Within ωB97M-V//r2SCAN+rVV10, WF₆ on the hydroxylated (001) facet of monoclinic-phase ZrO₂ bearing 7.5 bridging OH nm⁻² (molecular adsorption, coverage 0.93 nm⁻²) (remark: not checked against measurements; at best metastable, as a reacted form is lower in r2SCAN+rVV10) is found to have an E_slab+ads − E_slab − E_ads,free of -1.62 eV.
The (B_{Si}–V_{O}) defect complex in hafnon (HfSiO₄) (charge 0, spin 1/2, about Cs symmetry, nucleus: O with 1 B at 1.39 Å and 2 Hf at 2.25 Å, 4.42 Å from the atom with the most spin) was studied in r2SCAN on HSE06 geometries, where its ¹⁷O quadrupolar coupling constant CQ equals 5.12 MHz and its spin density integrated over the atom's Voronoi cell equals 0.041 electrons.
adsorbed CHCHCHC on θ-CuAl₂(101) with mixed Al/Cu termination was studied in optB88-vdW//rev-vdW-DF2 (remark: the same calculation in rev-vdW-DF2 missed its lab check), where its ΔEf [CH₄(g)/H₂(g) reference] equals 5.25 eV.
Within DFT (r2SCAN), diffusion of the pair of substitutional Zn and a vacancy on Ru sites along the Σ3 (111)[1-10] symmetric tilt grain boundary in CsCl-type RuAl (remark: not checked against measurements) is found to have a defect formation energy at the boundary minus that of the same defect in bulk RuAl of -1.06 eV.
Within hybrid DFT (HSE06), the Ni_{Al} defect in corundum (Al₂O₃) (charge -2, spin 1/2, about C1 symmetry, nucleus: O with 3 Al at 1.79 to 1.88 Å and 1 Ni at 1.97 Å, 1.97 Å from the atom with the most spin) is found to have a ¹⁷O HFC principal value Aii (lowest in magnitude) of -15.4 MHz, a principal component of A(¹⁷O) with the second-largest magnitude of -15.7 MHz, a ¹⁷O A-tensor eigenvalue of largest magnitude of -28.6 MHz and a core-polarization contribution to the ¹⁷O isotropic hyperfine coupling constant of 2.23 MHz.
Within DFT (r2SCAN), an O atom (bonded to 3 In and 1 Ga; 2.82 Å from the defect) at interstitial H (charge -1; as H on metal; nearest metals Ga at 1.5 Å, In at 2.3 Å, Ga at 3.4 Å, Ga at 3.7 Å and Zn at 3.8 Å) in amorphous In-Ga-Zn-O (In:Ga:Zn = 3:2:1) (remark: such values missed their lab check; a learned potential made the glass; usually not the lowest form at this charge; includes a lasting rearrangement of the glass) is found to have a ¹⁷O QCC (C_Q) of 3.48 MHz and an EFG asymmetry parameter η of 0.87.
the gas-phase proton-transfer reaction SiBr₃F + HF → SiBr₂F₂ + HBr was studied in transition-state theory with Eckart tunneling on PW6B95-D3(BJ)//ωB97X-D3(BJ) (remark: the same calculation in ωB97M-V missed its lab check on rates), where its log10 k at 100 °C (high-pressure limit, k in cm³ molecule⁻¹ s⁻¹) equals -28.4, its log10 k at 200 °C (high-pressure limit, k in cm³ molecule⁻¹ s⁻¹) equals -25.2, its log10 k at 300 °C (high-pressure limit, k in cm³ molecule⁻¹ s⁻¹) equals -23.1 and its log10 k at 400 °C (high-pressure limit, k in cm³ molecule⁻¹ s⁻¹) equals -21.6.
Within harmonic transition-state theory on r2SCAN+rVV10//rev-vdW-DF2, the reaction Ir(hfac)(CO)2* + O* → Ir(CO)2* + CF3C(O)2CHC(CF3)O* on Ir(100) (hfac: hexafluoroacetylacetonate) (remark: the same calculation in rev-vdW-DF2 missed its lab check on barriers; only an estimate, as no saddle converged) is found to have a log10(kf/s⁻¹) at 200 °C, per site at unit coverages of -3.4, a log10(kf/s⁻¹) at 300 °C, per site at unit coverages of -0.6, a log10(kf/s⁻¹) at 400 °C, per site at unit coverages of 1.4 and a log10 of the reverse rate constant in s⁻¹ at 300 °C, per site at unit coverages of -1.9.
Within LAK on r2SCAN geometries, Zn₂SnO₄ (P₄₁₂₂) doped with 1.5×10^21 cm^-3 In on Zn sites (6.25% substitution) (ordered neutral dopants, site CN = 6 (O neighbors), undoped-host lattice (r2SCAN), site sym. 2, w/o SOC) (remark: not checked against measurements; another form is close in energy, and other methods may prefer it) is found to have an impurity scattering potential for electrons (rms matrix element times cell volume) at q = 0.81 Å⁻¹ and 1.69 eV from the conduction band edge of 36 eV Å³.
Within r2SCAN+rVV10, the band of the S-H stretch of hydrogen-bonded SH2 bonded to Zn (the higher in wavenumber of 2 such; one mode per cell) at the reacting site before the step S-H* + HfCl4 → S-HfCl3* + HCl on (110) face of zinc-blende ZnS covered with one H₂S per outermost zinc atom, with one in three molecules dissociated into SH and H (lateral cell size 1.2 nm²) (remark: not checked against measurements) is found to have an IR intensity per cell with the field normal to the surface of 37 km/mol.
Si on In's site next to a vacancy of In in zinc-blende InP (F-43m) (charge -2, atom: P with 3 In at 2.52 to 2.53 Å, 2.2 Å from the defect) was studied in DFT (r2SCAN), where its ground-state partial charge on phosphorus from Bader analysis equals -0.67 e and its defect-induced change in the Bader charge on phosphorus equals 0.15 e.
The reaction Si-H* + TaCl5 → Si-Cl* + TaHCl4 (ligand's swap with surface hydrogen) on Si(100)-(2×1), with one H on each dimer atom (1.18 nm² cell) was studied in transition-state theory on RPBE//r2SCAN+rVV10 (remark: not checked against measurements), where its decadic logarithm of the rate of passage over the barrier (s⁻¹ per empty site) starting from gas at 1 Torr and 100 °C equals -19.5, its decadic logarithm of the rate of passage over the barrier (s⁻¹ per empty site) starting from gas at 1 Torr and 200 °C equals -15.3, its decadic logarithm of the rate of passage over the barrier (s⁻¹ per empty site) starting from gas at 1 Torr and 300 °C equals -12.6 and its decadic logarithm of the rate of passage over the barrier (s⁻¹ per empty site) starting from gas at 1 Torr and 400 °C equals -10.7.
Within r2SCAN ΔSCF on r2SCAN+rVV10 geometries, a C atom (bonded to 3 H and N; 2.6 Å above the adsorbate-free surface's top heavy atom; one of 5 alike) of intact adsorbed HfCp(NMe2)3 on bare β-Ga₂O₃ (010) surface (surface coverage 0.73 nm⁻²) (remark: its lab check passed, but had no case like this; the surface is metastable, as it has a lower form; partly dissociated, with a bond stretched by over 18%; a bond of the surface opens) is found to have a C 1s binding energy (referenced to the vacuum level of the adsorbate-free surface, calibrated to one measured line) of 291.36 eV.
In on Sn's site next to N on O's site in rutile SnO2 (P42/mnm) (in its lowest form at each charge) was studied in hybrid DFT (HSE06) (remark: the supercell may bias an open shell's anisotropy; not checked against measurements), where its minimum eigenvalue of the elastic dipole tensor P(q = +3), electron chemical potential at the VBM (positive for a defect that expands the host) equals 4.6 eV, its second-largest principal value of the elastic dipole tensor Pij at q = +3 with the Fermi level at the valence band edge (positive sign for expansion) equals 18.6 eV and its elastic dipole tensor, max. principal value (q = +3, EF at VBM, > 0 for expansion) equals 22.6 eV.
Within DFT (r2SCAN), an O atom (bonded to 2 Ga and 2 Zn at 1.87 to 2.26 Å) in amorphous In-Ga-Zn-O (In:Ga:Zn = 1:3:2) (non-defective cell, melt-quench realization 6) (remark: such values missed their lab check; a learned potential made the glass) is found to have a ¹⁷O QCC (C_Q) of 3.04 MHz and an EFG asymmetry parameter η of 0.59.
The band of the O-H stretch of OH bonded to Si (one mode per cell) at the reacting site after the step O-HfCl3* + tBuOH → O-HfCl2(OtBu)* + HCl (earlier: HfCl4 binds at O-H and loses Cl as HCl) on hydroxylated α-cristobalite SiO₂(101) (single silanols, 4.9 OH/nm²) (lateral cell size 1.6 nm²) was studied in rev-vdW-DF2 (remark: not checked against measurements; the product may have lower forms), where its IR intensity per cell with the field normal to the surface equals 2.6 km/mol.
Within r2SCAN+rVV10, a Ru atom (bonded to 4 O, and to Co of the surface) of intact adsorbed RuO4 on bare CoSi2(111), ending in a Si-Co-Si trilayer (coverage 0.91 per nm²) (remark: partly dissociated, with a bond stretched by over 18%; may be in another magnetic state; at best metastable, as a reacted form is lower; a bond of the surface opens) is found to have a minimum bond distance r_min(Ru–O) of 1.97 Å, a Ru-O bond length (max) of 2.00 Å, a Ru(adsorbate)-Co(surface) bond distance of 2.41 Å and a height z (z = 0 at the top heavy atom of the adsorbate-free surface) of 1.6 Å.
iridium interstitial in amorphous Ta₂O₅ (q = +3, cell-to-cell mean) was studied in HSE06 on r2SCAN geometries (remark: not checked against measurements; a learned potential made the glass; may be too low, as a lower state was found), where its diffusion barrier for 10 Å of travel starting at the global-minimum site equals 2.84 eV.
An O atom (bonded to 4 In; 3.07 Å from the defect) at an O vacancy (charge 0; the missing O was bonded to 4 In; nearest metals In at 2.0 Å, In at 2.2 Å, In at 2.5 Å, In at 2.5 Å and In at 3.4 Å) in amorphous In2O3 was studied in HSE06 on r2SCAN geometries (remark: such values missed their lab check; a learned potential made the glass; it may ionize in a larger cell), where its ¹⁷O QCC (C_Q) equals 1.43 MHz.
Within r2SCAN with HSE06 band edges, the Re_{Li} defect in rhombohedral LiNbO₃ (#161) (remark: spin-orbit coupling matters here, and is left out; less sure for a partly filled d or f shell; a charge may not be stable; the host's gap is unsure) is found to have a (+4/+3) charge transition level above the VBM of 2.53 eV and a (+4/+3) charge transition level below the CBM of 2.50 eV.
an isolated TiO₂(101) slab of 6 cation layers cleaved from bulk anatase (I41/amd) (2×1 cell, bare, doped with 1 N for O and 1 F for O per 39 Å² cell, dopants in the outermost cation layer) was studied in LDA on r2SCAN+rVV10 geometries (remark: the same calculation in r2SCAN+rVV10 missed its lab check), where its segregation energy relative to dopants at the film center (negative when segregation is favored) equals -0.363 eV per N.
the reaction 1/3 [CuCl]3(g) + 1/4 Si2H6(g) → Cu(s) + 1/2 SiCl2(g) + 3/4 H2(g) was studied in optB88-vdW//rev-vdW-DF2 (remark: this method missed its lab check, putting depositions too far uphill), where its ZPE-uncorrected reaction energy (electronic energies only) equals -0.33 eV, its ΔrG at 200 °C, pi = 1 bar for every gas equals -0.72 eV, its ΔrG at 300 °C, pi = 1 bar for every gas equals -0.79 eV and its ΔrG at 400 °C, pi = 1 bar for every gas equals -0.87 eV.
An O atom (bonded to 1 H at 1.01 Å, 1 Al at 1.84 Å and 1 Hf at 2.09 Å; bonded to the added H; 0.4 Å into the amorphous HfO2 from the interface) at interstitial H (charge +1; 0.6 Å into the amorphous HfO2 from the interface) in a stack of amorphous HfO2 on amorphous Al2O3 was studied in HSE06 ΔSCF (remark: atoms' shifts narrowly missed their lab check; one small model of the interface; includes a wider rearrangement of the stack), where its O 1s binding energy shift with respect to the same atom without the defect equals 1.96 eV.
Within ωB97X-D3(BJ), the gas-phase ligand exchange In(CH3)3 + Si(CH3)3(N(CH3)2) → In(N(CH3)2)(CH3)2 + Si(CH3)4 is found to have an entropy of activation at 298 K with respect to the free reactants (singlet channel, 1 bar standard state) of -247.5 J/(mol K) and a ΔE_ZPE (singlet TS minus separated reactants) of 15.1 kJ mol⁻¹.